Task: estimate the optB88-vdW on rev-vdW-DF2 geometries result for an ordered monolayer of the thiol C12H23F3S (R-SH → RS* + H*, R = 12,12,12-trifluorododecyl, H* on a surface anion) on clean α-Al₂O₃(0001) surface (2.56 × 10¹⁴ molecules/cm², 1 per cell) (remark: not checked against measurements).
Answer: energy of reaction per attached molecule starting from the unfunctionalised substrate and the gas (negative if downhill) -2.83 eV

Q: What does optB88-vdW on rev-vdW-DF2 geometries give for an ordered monolayer of the phosphonic acid C6H2F5O3P (R-PO(OH)2 → RPO3H* + ½ H2, R = pentafluorophenyl) on pristine Cu(111) (3.64 × 10¹⁴ molecules/cm², 2 per cell) (remark: not checked against measurements)?
A: The energy of reaction per attached molecule starting from the unfunctionalised substrate and the gas (negative if downhill) is -2.00 eV.

Task: estimate the r2SCAN+rVV10 on rev-vdW-DF2 geometries result for an ordered monolayer of the alkyne C8H6 (R-C≡CH → RCC* + ½ H2, R = phenyl) on pristine W(110) (4.72 × 10¹⁴ molecules/cm², 2 per cell) (remark: not checked against measurements).
Answer: energy of reaction per attached molecule starting from the unfunctionalised substrate and the gas (negative if downhill) -4.30 eV and work function of the surface without the monolayer 5.02 eV